Ti₄ZrV₃C₄ (R3m, #160) / DFT (PBEsol) / room-temperature resistivity: 84.4 μΩ cm
Ga₂NAs (R3m, #160) / DFT (r2SCAN) / room-temperature resistivity: 48.8 μΩ cm
RuPdNi₂Si₂ (P4mm, #99) / DFT (PBEsol) / room-temperature resistivity: 47.6 μΩ cm
Ta₂NbTiN₄ (Pmm2, #25) / DFT (PBEsol) / room-temperature resistivity: 25.2 μΩ cm
HfTa₂Zr₃N₆ (P6̄m2, #187), in the unit cell of HfTa₂Nb₃N₆ / DFT (r2SCAN) / room-temperature resistivity: 33.7 μΩ cm
Sc₆Al₂NO (Fm3̄m, #225) / DFT (r2SCAN) / room-temperature resistivity: 27.6 μΩ cm
Zr₂PdN (R3m, #160) / DFT (PBEsol) / room-temperature resistivity: 47.1 μΩ cm
Y2Ni2Si (Immm), on the lattice of Sc2Ni2Si / DFT (PBEsol) / room-temperature resistivity: 26.2 μΩ cm
TaGe₂ (tantalum digermanide) (P4/nmm, #129) / DFT (PBEsol) / room-temperature resistivity: 24.9 μΩ cm [experimental value: TaGe2 (P6222): resistivity 70.5 μΩ cm (298 K)]
Ti₆GaSb (Pm3̄, #200) / DFT (r2SCAN) (remark: doubtful) / room-temperature resistivity: 113.5 μΩ cm
Y2Pt2Ag (Immm), on the lattice of Y2Pt2Cu / DFT (PBEsol) / room-temperature resistivity: 25.6 μΩ cm
Mg2CoAl3 (P63/mmc) / DFT (PBEsol) / room-temperature resistivity: 26.5 μΩ cm
BaCd₂AuZn (I4mm, #107), in the unit cell of BaMg₂AuZn / DFT (PBEsol) / room-temperature resistivity: 25.3 μΩ cm
Pd2CuAl3 (P-3m1) / DFT (r2SCAN) / room-temperature resistivity: 7.1 μΩ cm
Ta₃W₄Mo (Pmm2, #25) / DFT (PBEsol) / room-temperature resistivity: 41.8 μΩ cm
Ca₂GeAl (Cmcm, #63) / DFT (PBEsol) / room-temperature resistivity: 33.5 μΩ cm